Simulation summary

Compound & Symmetry & System & Functional & Remark & Result \\
\hline
Si & - & Ti interstitial, total magnetic moment 3 μB for q = +1 and 2 μB for q = 0 & HSE06 & this level is far from its measurements; from an extrapolated curve; such barriers missed their lab check, and real ones can be far lower & E$_{b}$,n (classical, CC diagram, q = +1 before capture) 0.01 eV \\
Fe + Pd system (two neutral atoms in free space) & - & pair energy minus the sum of the isolated-atom energies, lowest state found & scalar-relativistic PBE0 & not checked against measurements & pair interaction energy at an interatomic distance of 0.3 Å 7708.7 eV; pair interaction energy at an interatomic distance of 0.35 Å 5178.4 eV; pair interaction energy at an interatomic distance of 0.4 Å 3598.2 eV; pair interaction energy at an interatomic distance of 0.45 Å 2575.5 eV; pair interaction energy at an interatomic distance of 0.5 Å 1895.2 eV; pair interaction energy at an interatomic distance of 0.6 Å 1016.4 eV \\
SrTiO$_{3}$ with the perovskite structure & - & R3c phase, (110) film, biaxial strain of 0% & r2SCAN+rVV10 & not checked against measurements; its symmetry isn't settled & fractional contribution of oxygen to the valence band edge 0.98; Ti contribution to the conduction band minimum 0.93 \\
La-doped Pca21 HfO$_{2}$ (La_Hf + V_O pair at a head-to-tail 90° DW, wall plane (011)) & - & a twin that exchanges b and c, by the operation (a,c,b), charge +1, defect at (0, 0, 0) and (0.25, -0.25, -0.25) of the non-polar parent's cell, 3-fold O site, one defect per 74 Å² of wall, wall moving with oxygen staying in its cation tetrahedron & r2SCAN on r2SCAN+rVV10 geometries & not checked against measurements; the periodic cell distorts the wall's potential step; the wall slides freely from some places; only estimated from the clean wall's barrier; uncorrected for its images' field, which can attract the wall & E$_{a}$ for domain-wall motion past the defect (overall, easy direction) 0.702 eV; highest overall energy barrier for domain-wall motion past the defect in the harder direction 0.704 eV \\
non-crystalline In–Ga–Zn oxide with [In]:[Ga]:[Zn] = 5:1:6 & - & O atom (bonded to 1 In and 3 Zn at 1.94 to 2.10 Å), non-defective cell, melt-quench realization 1 & LAK on r2SCAN geometries & such values missed their lab check; a learned potential made the glass & electric quadrupole coupling constant C_Q of the O-17 nucleus 1.53 MHz \\
Pt & Fm-3m, #225 & freestanding 0.42-nm-thick (110)-oriented thin film, 3 monolayers & PBEsol & - & largest atomic moment, m$_{max}$ 0.49 μ_B; min. on-site moment μ$_{min}$ (negative if antiparallel to μ$_{max}$) 0.18 μ_B; summed site magnetic moments Σm_i per 3-atom cell 1.16 μ_B \\
Cl + Re system (two neutral atoms in free space) & - & lowest electronic state identified & scalar-relativistic r2SCAN & - & energy gap between the two lowest electronic configurations found at 0.3 Å 0.86 eV; energy gap between the two lowest electronic configurations found at 0.35 Å 0.49 eV; energy gap between the two lowest electronic configurations found at 0.6 Å 0.25 eV; energy gap between the two lowest electronic configurations found at 0.7 Å 0.09 eV; energy gap between the two lowest electronic configurations found at 1 Å 0.15 eV; energy gap between the two lowest electronic configurations found at 1.1 Å 0.56 eV \\
dissociative (e,2e) reaction of gas-phase TaCl$_{4}$Br leading to neutral TaCl$_{4}$ and the Br⁺ ion & - & - & B2GP-PLYP-D3(BJ)//ωB97X-D3(BJ) & not checked against measurements & 0 K thermochemical threshold energy 14.78 eV \\
bare C54-TiSi2(001) & - & tricarbonyl(trimethylenemethane)ruthenium adsorbed on a full inhibitor layer of butylphosphonic acid (bound by BuPO3H2 → PC4H10O3* + H*; 3.8 per nm²), less one molecule per cell,, 1.57 nm² cell & transition-state theory on optB88-vdW//r2SCAN+rVV10 & not checked against measurements; the slab has a lower form; with estimated vibrations & molecular desorption activation energy from the local Arrhenius slope at 250 °C 0.79 eV; base-10 logarithm of the rate constant for desorption of the intact molecule in s⁻¹ at 150 °C 8.1; base-10 logarithm of the rate constant for desorption of the intact molecule in s⁻¹ at 250 °C 9.9; base-10 logarithm of the rate constant for desorption of the intact molecule in s⁻¹ at 350 °C 11.1 \\
MoH$_{2}$* + H* → MoH* + H$_{2}$* step on the (321) surface of Mo & - & - & rev-vdW-DF2 & this method missed its lab check; only an estimate, as no saddle converged & transition-state energy relative to the separately adsorbed reactants 1.18 eV \\
amorphous gallium-zinc oxide (1:2 Ga:Zn) & - & Ga atom (bonded to 4 O at 1.83 to 1.88 Å) (the highest in coupling of 3 such), non-defective cell, melt-quench realization 2 & r2SCAN with semicore states & such values missed their lab check; a learned potential made the glass & ⁷¹Ga quadrupolar coupling constant C_Q 22.0 MHz \\
amorphous Si$_{3}$N$_{4}$ film surface with NH$_{2}$ and NH site densities of 4.3 and 4.3 nm⁻², respectively & - & MoO2Cl2 adsorbed on a full inhibitor layer of 1,2,4-triazole (bound by triazole + NH2* → C2H2N3* + NH3; 3.4 per nm²), less one molecule per cell,, simulation cell cross-section 1.16 nm² & optB88-vdW//r2SCAN+rVV10 & not checked against measurements; one patch of a glass that a learned potential made; the slab has a lower form & adsorption energy for molecular (undissociated) adsorption, negative if favourable -1.43 eV \\
pristine surface of amorphous InGaZnO$_{4}$ & - & surface Zn atom (bonded to 3 O, and to Cl of the adsorbate; 1.7 Å below the adsorbate-free surface's top heavy atom) beside intact adsorbed GaCl3, surface coverage 0.86 nm⁻² & r2SCAN+rVV10 & one small patch, and a learned potential made the glass; partly dissociated, with a bond stretched by over 18% & shortest Zn–O bond 1.91 angstrom; longest Zn–O bond length 2.04 angstrom; d(Zn–Cl_ads) 2.23 angstrom \\
surface reaction Ta(NH$_{2}$)Cl$_{2}$(ads) + H(ads) → Ta(NH$_{2}$)Cl(ads) + HCl(ads) on N-terminated ε-TaN(10-11) & - & - & harmonic transition-state theory on RPBE//rev-vdW-DF2 & a much lower path may exist; the saddle is mainly another motion than the bond's breaking; a reactant or product has no intact minimum & base-10 logarithm of the per-site forward rate constant in s⁻¹ at 200 °C and unit coverages -16.4; base-10 logarithm of the per-site forward rate constant in s⁻¹ at 300 °C and unit coverages -11.0; base-10 logarithm of the per-site forward rate constant in s⁻¹ at 400 °C and unit coverages -7.2 \\
clean (0001) surface of ruthenium & - & reaction HfCp(NMe2)3 → C11H22HfN3* + H* (by C-H scission; HfCp(NMe2)3 = (cyclopentadienyl)tris(dimethylamido)hafnium) at a full inhibitor layer of butanethiol (bound by BuSH → C4H9S* + ½ H2; 5.7 per nm²), simulation cell cross-section 1.57 nm² & rev-vdW-DF2//r2SCAN+rVV10 & not checked against measurements; a surface atom is drawn up, over an unknown barrier; from a constrained structure, not a true saddle; the inhibitors move aside, over an unknown barrier & ΔE‡ relative to the separated reactants 5.76 eV; activation energy E$_{a}$ referenced to the adsorbed state 6.35 eV; inhibitor-induced shift in transition-state energy (inhibited minus uninhibited surface, each at its best site) 8.09 eV \\
7.6×10²⁰ cm⁻³ Sb-doped SiC (polytype 3C, F-43m, Si-site dopant fraction 1.56%) & - & neutral dopants in a periodic supercell, undoped r2SCAN lattice parameters, without SOC & HSE06 on r2SCAN geometries & this method missed its lab check & calculated shift in band-gap energy when the undoped host is given as many electrons, balanced by a uniform positive background charge -0.034 eV; m*$_{e}$,opt of the undoped host at matched carrier density with jellium compensation 0.332 m_0; Drude plasma frequency of the pristine host with the same electron concentration and a uniform compensating background 1.77 eV \\
amorphous SiO$_{2}$ surface at a coverage of 4.1 OH per nm² & - & Zr atom (in a molecule with no bond to the surface; bonded to 4 N) of intact adsorbed Zr(NEtMe)4, surface coverage 0.69 nm⁻² & r2SCAN ΔSCF on r2SCAN+rVV10 geometries & not checked against measurements; one small patch, and a learned potential made the glass; the surface is metastable, as it has a lower form; at best metastable, as a reacted form is lower; less sure for a transition metal in a compound & core-level Zr 3d5/2 binding-energy shift (relative to Zr bonded to 4 N in gaseous Zr(NEtMe)4) 0.85 eV; initial-state part of the Zr 3d5/2 shift (relative to Zr bonded to 4 N in gaseous Zr(NEtMe)4) 1.42 eV; final-state (screening) part of the Zr 3d5/2 shift (relative to Zr bonded to 4 N in gaseous Zr(NEtMe)4) -0.57 eV \\
K + Ag system (two neutral atoms in free space) & - & lowest electronic state located, positive if the negative end points away from Ag & scalar-relativistic r2SCAN & - & electric dipole moment μ(r = 0.6 Å) -3.87 D; electric dipole moment μ(r = 0.7 Å) 0.20 D; electric dipole moment μ(r = 0.8 Å) 0.09 D; electric dipole moment μ(r = 0.9 Å) -1.10 D; electric dipole moment μ(r = 1 Å) -2.33 D; electric dipole moment μ(r = 1.1 Å) -3.44 D \\
Al$_{0.83}$Sc$_{0.17}$N (wurtzite), O content 12.5% of anion sites, compensating cation vacancies 4.17% of cation sites & - & zero stress, one Al$_{38}$Sc$_{8}$N$_{42}$O$_{6}$ special quasirandom structure (SQS) & r2SCAN+rVV10 & not checked against measurements & cell length a 3.185 angstrom; c-axis lattice parameter 4.966 angstrom \\
Si + Cr system (two neutral atoms in free space) & - & for the lowest-energy unrestricted determinant found & scalar-relativistic r2SCAN & - & ⟨S²⟩ at 1.6 Å 6.24; ⟨S²⟩ at 1.8 Å 6.60; ⟨S²⟩ at 2 Å 7.04 \\
(0001) facet of Ti$_{5}$Si$_{3}$, Si/Ti-terminated, with adsorbed N(CH$_{3}$)$_{2}$ & - & cell cross-section 1.44 nm^2 & rev-vdW-DF2 & a forced packing, past saturation & eΦ at an adsorbate coverage of 6.3 per nm² 3.48 eV; Δq$_{Bader}$ per adsorbate (mean, negative for electron gain) at 6.3 nm⁻² -0.52 e \\
Al1 As1 & - & Ir substituting for Al & HSE06 & - & lowest stable charge state q -1 e \\
a-Ta$_{2}$O$_{5}$ with a surface OH coverage of 4.7 per nm² & - & bis(ethylcyclopentadienyl)ruthenium adsorbed on a full inhibitor layer of (dimethylamino)trimethylsilane (bound by SiMe3(NMe2) + H* → SiC3H9* + C2H7N; 3.9 per nm²), simulation cell cross-section 1.27 nm² & rev-vdW-DF2//r2SCAN+rVV10 & not checked against measurements; crowded by its periodic images; one patch of a glass that a learned potential made; the slab has a lower form & adsorption energy for molecular (undissociated) adsorption, negative if favourable -0.75 eV \\
gaseous InCpMe2 & - & name: (cyclopentadienyl)dimethylindium & ωB97M-V//ωB97X-D3(BJ) & not checked against measurements & vertical IE 7.99 eV; first adiabatic ionization energy 7.42 eV; adiabatic electron affinity (rearranged anion) 0.53 eV; vertical detachment energy (VDE) of the structurally rearranged anion 1.53 eV \\
CH$_{3}$C(CH$_{2}$)N* + O* → CH$_{3}$C(CH)N* + OH* step on the (111) surface of Ni & - & - & harmonic transition-state theory on RPBE//rev-vdW-DF2 & - & base-10 logarithm of the per-site forward rate constant in s⁻¹ at 200 °C and unit coverages 0.6; base-10 logarithm of the per-site forward rate constant in s⁻¹ at 300 °C and unit coverages 2.8; base-10 logarithm of the per-site forward rate constant in s⁻¹ at 400 °C and unit coverages 4.4; log10 of the site-normalized backward rate constant in s⁻¹ at unit coverages, 300 °C 4.5 \\
aqueous reaction that forms 2 mol of Ti(OH)$_{4}$ from 1 mol each of H$_{2}$O and Ti(OH)$_{3}$(OTi(OH)$_{3}$) & - & undissociated solutes at 1 mol L⁻¹ in pure water, no explicit solvent molecules & LC-ωPBE-D3(BJ)/SMD//B3LYP-D4 & checked against only a few measurements & Gibbs free energy of reaction at 25 °C 12.0 kJ mol⁻¹ \\
cyclo[C(CHCH2)CHCHCHCH] adsorbed on Ir(211) & - & - & rev-vdW-DF2 & this method missed its lab check & E$_{f}$ (vs. CH$_{4}$(g), H$_{2}$(g)) 4.50 eV \\
the gas-phase dissociation PO(OH)2 → P(OH)2 + O & - & - & r2SCAN-D4//ωB97X-D3(BJ) & not checked against measurements & D_0 5.59 eV \\
OH-terminated amorphous HfO$_{2}$ (6.7 OH/nm²) & - & reaction O-H* + AlCl3 → O-AlCl2* + HCl (first ligand exchange), periodic surface cell, 1.19 nm² & rev-vdW-DF2//r2SCAN+rVV10 & not checked against measurements; one patch of a glass that a learned potential made & reaction energy from separated reactants to separated products -1.48 eV; reaction energy ΔE, separated reactants → separated products, at the most favorable site found -1.75 eV; reaction energy to the adsorbed product state, referenced to the separated reactants, before desorption -1.94 eV; desorption energy of the gaseous product 0.46 eV \\
zinc-blende SiGe & - & Zn interstitial, ordered alloy, lowest-energy configuration along the migration path & PBEsol & not checked against measurements & triply degenerate eigenvalue of the elastic dipole tensor (q = 0, > 0 for dilatation of the crystal) 6.4 eV \\
non-crystalline In–Ga–Zn oxide with [In]:[Ga]:[Zn] = 4:1:1 & - & In atom (bonded to 5 O; to 4 O without the defect; 3.41 Å from the defect) at interstitial H (charge -1; as a hydroxyl; nearest metals Zn at 2.5 Å, In at 2.8 Å, In at 2.8 Å, Ga at 3.0 Å and Ga at 3.1 Å) & HSE06 on r2SCAN geometries & such values missed their lab check, which had only other elements; a learned potential made the glass; it may ionize in a larger cell; metals trap two of the electrons, and in HSE06 such forms are almost never as stable as charge +1 & nuclear quadrupole interaction constant C_Q(¹¹⁵In) 256 MHz \\
hexagonal MoTe$_{2}$ & - & Cl substituting for Te, chemical potentials referenced to the elemental phases & r2SCAN+rVV10 with HSE06 band edges & not checked against measurements & defect formation enthalpy with the Fermi energy at midgap -0.35 eV; most stable charge state with the Fermi level at midgap 1 e \\